SrCu2O2 [I41/amd], +2% uniaxial strain along [001], other dimensions held | r2SCAN+D4 | static permittivity 13.0
rhombohedral ordered In0.5Al0.5P [R3m], +3% biaxial (11-20) strain at constant perpendicular cell length | GGA-PBEsol (remark: doubtful) | static permittivity 12.9
rhombohedral PbB2SnO6 [R-3] | GGA-PBEsol | static permittivity 15.0
CsHS [P21/m], +1% biaxial strain in the (010) plane, other dimensions held | r²SCAN | static permittivity 6.7
TaPO5 [P4/nmm], at 10 GPa | r²SCAN | static permittivity 12.7
Bi3O4Cl [P4/mmm], on the lattice of Bi3O4Br | DFT-LDA | static permittivity 40.9
rhombohedral La2Te3 [R-3c] | GGA-PBEsol | static permittivity 18.1
orthorhombic Rb2PtO2 [Immm] | GGA-PBEsol | static permittivity 9.8
trigonal InAlWO6 [P-31c], +1% (0001) biaxial strain | GGA-PBEsol | static permittivity 24.1
tetragonal BaYF5 [P4/mmm], -0.75% (001) biaxial strain | GGA-PBEsol | static permittivity 12.8
trigonal TlSbTeO6 [P312], -2% (0001) biaxial strain | r²SCAN | static permittivity 10.3
orthorhombic Be2C3 [Pnnm], +3.6% strain along the [010] axis, no transverse cell relaxation | GGA-PBEsol | static permittivity 14.1
TiO2-II [Pbcn] | r2SCAN+D3(BJ)-ATM | static permittivity 61.7 [lab value: TiO2 (rutile, P42/mnm): static permittivity = 85 (ceramic)]
tetragonal MgScNO [P4/mmm] | r²SCAN (remark: doubtful: two programs disagree under PBEsol) | static permittivity 27.7
trigonal Ba4B2O6BrCl [P3m1] | r²SCAN | static permittivity 8.8
tetragonal Ca2Ag2SeTeF2 [P4mm] | GGA-PBEsol (remark: doubtful) | static permittivity 18.1
monoclinic LaLu3N2Se2F2 [Cm], +0.5% (010) biaxial strain | r²SCAN | static permittivity 14.8
rhombohedral RbScTe2 [R3m] | r²SCAN | static permittivity 13.8
trigonal HfSn2O6 [P-31m] | r2SCAN+D3(BJ) | static permittivity 15.7
tetragonal Cs2KRbS2 [P-4m2] | r²SCAN | static permittivity 6.7
orthorhombic BaHfS3 [Cmmm] | GGA-PBEsol (remark: doubtful) | static permittivity 54.0
monoclinic Sn2SiN4 [P21/m] | r²SCAN | static permittivity 11.1
rhombohedral Na3AuSe2 [R-3c], constrained to the Na3AuS2 lattice | GGA-PBEsol | static permittivity 7.8
MgCdSe2 [Cm] | r²SCAN | static permittivity 8.1
TaInF6 [Fm-3m] | GGA-PBEsol | static permittivity 7.9
monoclinic LiHClBr [Cm] | r²SCAN | static permittivity 4.4
Lu2CN2O2 [P63/mmc], on the lattice of Y2CN2O2 | GGA-PBEsol | static permittivity 13.5
triclinic CaAuF5 [P-1], +0.5% (001) biaxial strain | GGA-PBEsol | static permittivity 5.8
Ba4Tl3InSb4 [Cm] | GGA-PBEsol (remark: doubtful) | static permittivity 18.8
monoclinic Al2TeS2 [Cc] | GGA-PBEsol (remark: doubtful) | static permittivity 10.1
rhombohedral CsKTe [R-3m] | r²SCAN | static permittivity 5.9
BeZnTeS [Cm] | r²SCAN | static permittivity 9.6